First-principles data

Compound & Symmetry & Case & Functional & Result \\
\hline
As1 Ga3 In1 N3 & P3m1 & +2.4% [0001] uniaxial strain, lateral dimensions fixed & GGA-PBEsol & D(E) averaged from about 0.2 eV below to about 0.2 eV above E_F 0.114 states/eV per atom; E_strain 5.111 meV per atom; σ (uniaxial, tension positive) 5.114 GPa \\
TaVC2 & P-6m2 & - & RPBE & D(E) averaged from about 0.2 eV below to about 0.2 eV above E_F 0.485 states/eV per atom \\
Pd1 Si4 Ti2 Zr1 & Pm & - & revPBE & D(E) averaged from about 0.2 eV below to about 0.2 eV above E_F 0.624 states/eV per atom \\
Fe2Pt2Ni & I4mm & on the lattice of Fe2Co2Ni & vdW-DF-cx & D(E) averaged from about 0.2 eV below to about 0.2 eV above E_F 1.052 states/eV per atom; spin polarisation near the Fermi level 2.98 %; maximum local spin moment 2.009 μ_B \\